Calculated properties

Crystal; Case; Method; Remark; Result
bare Cu(111); "reaction Ta(NMe2)5 → Ta(NMe2)4* + NMe2* (Ta(NMe2)5 = pentakis(dimethylamido)tantalum) at a full inhibitor layer of acetylacetone (enol) (bound by Hacac → C5H7O2* + ½ H2; 2.7 per nm²), less one molecule per cell,, 1.48 nm² cell, gas at 10 Pa"; transition-state theory on r2SCAN+rVV10; "not checked against measurements; an unconfirmed saddle; the inhibitors move aside, over an unknown barrier; the product can fall back, so it assumes a further step that takes 1 s; with estimated vibrations"; "log10 of the site-normalized net reaction rate in s⁻¹ at 150 °C, with competing channels neglected -22.2; log10 of the site-normalized net reaction rate in s⁻¹ at 250 °C, with competing channels neglected -20.8; log10 of the site-normalized net reaction rate in s⁻¹ at 350 °C, with competing channels neglected -19.9"
chlorinated monoclinic HfO2(-111) surface with 2.3 terminal and 6.9 bridging Cl atoms per nm²; reaction Cl* + BuSH → SBu* + HCl (BuSH = butanethiol), 1.31 nm² supercell, gas pressure 10 Pa; transition-state theory on ωB97M-V//r2SCAN+rVV10; "r2SCAN+rVV10 missed its lab check on sticking probabilities; includes the strain of a crowded layer"; "log10 of the site-normalized net reaction rate in s⁻¹ at 150 °C, with competing channels neglected -17.7; log10 of the site-normalized net reaction rate in s⁻¹ at 250 °C, with competing channels neglected -14.6; log10 of the site-normalized net reaction rate in s⁻¹ at 350 °C, with competing channels neglected -12.5; log10 of the site-normalized net reaction rate in s⁻¹ at 450 °C, with competing channels neglected -11.0"